SiO₂(101) (α-cristobalite, 4.9 single silanols/nm²), reaction O-Ta(NtBu)(NMe2)2* + NH3 → O-Ta(NtBu)(NH2)(NMe2)* + HNMe2 (co-reactant's ligand exchange; following O-H* + Ta(NtBu)(NMe2)3 → O-Ta(NtBu)(NMe2)2* + HNMe2; the grafted Ta is bonded to one O of the surface), slab area 1.63 nm² per cell by rev-vdW-DF2//r²SCAN+rVV10 (remark: r2SCAN+rVV10 missed its lab check on barriers; a lower path may exist) -> energy barrier relative to the adsorbed reactants 0.91 eV, ΔETS (vs. separated reactants) 0.26 eV, transition-state energy relative to the adsorbed products 0.62 eV, overall energy barrier including desorption (largest rise from any state to a subsequent one) 0.91 eV
hydroxylated monoclinic HfO₂(1̄11) surface (2.3 terminal OH/nm², 2.3 bridging OH/nm²), surface O atom (bonded to 2 Hf, and to Si of the adsorbate; 0.6 Å below the adsorbate-free surface's top heavy atom) beside reacted SiI4 (split into I3Si (on Hf and O) and I (on Hf)), surface coverage 0.76 nm⁻² by HSE06 ΔSCF on r²SCAN+rVV10 geometries (remark: its lab check passed, but had no case like this; other products may be lower) -> O 1s core ionization energy (relative to the vacuum level of the surface with no adsorbate, calibrated using one experimental peak) 536.54 eV, O 1s core-level shift with respect to the substrate line 1.34 eV
4H-silicon carbide, beryllium incorporated on the carbon sublattice (Be(C)), 4H polytype, charge +1, spin 3/2, on the quasi-cubic site of C, about C3v symmetry, nucleus: Si with 4 C at 1.87 to 1.90 Å, 4.76 Å from the atom with the most spin, mean of 3 alike by hybrid DFT (HSE06) (remark: this charge is never the stable one; the isotropic part lacks core polarization) -> ²⁹Si Fermi contact term -4.95 MHz, axial component b of the ²⁹Si hyperfine tensor (A∥ = a + 2b) -1.12 MHz
non-polar orthorhombic (Pbcn) HfO2 with Sc on 6.25% of the cation sites and H on 3.12% of the anion sites, stress-free, one quasi-random Hf30Sc2O62H2 cell by r²SCAN+rVV10 -> effective number of nearest neighbors of H 2.9, average bond distance of H to its bonded neighbors 2.177 Å
the reaction Ni(CH2CHCH2)2* → Ni(CH2CHCH2)(CH2CHCH)* + H* on Ni/Si-terminated NiSi(111) precovered with 2.6 N(CH3)2 per nm², 1.16 nm² cell by optB88-vdW//rev-vdW-DF2 (remark: the same calculation in rev-vdW-DF2 missed its lab check on clean surfaces' barriers; the layer rearranges into a higher form than its reference, and a lower one may exist) -> activation energy from the adsorbed reactant 0.84 eV
O₂ on GaN(0001) where there are three Cl to every four outermost Ga atoms, intact molecule, surface coverage 0.95 nm^-2 by r²SCAN+rVV10 (remark: the slab has an unscreened polarization field) -> shortest adsorbate-surface O(ads)···Cl(surf) contact (non-bonded) 3.38 Å, largest adsorption-induced change in O-O bond length 0.001 Å
zirconium disilicide (ZrSi₂) (Cmcm, No. 63), sulfur diffusing interstitially, stable configuration: substitutional S on the Si sublattice plus the ejected Si atom by r²SCAN+rVV10 on rescaled r²SCAN geometries (remark: not checked against measurements) -> activation energy for migration in the (010) plane neglecting zero-point energy 1.17 eV, migration energy Em within the (010) plane including r2SCAN ZPE 1.16 eV
the reaction HCOOH* → HCOO* + H* on Ir(111) precovered with 7.8 Cl per nm², 1.03 nm² cell by rev-vdW-DF2 (remark: this method missed its lab check on clean surfaces' barriers; the search may have missed a lower arrangement of the layer; it binds differently on the clean surface) -> change in transition-state energy from the clean surface, with both energies relative to the gas 1.07 eV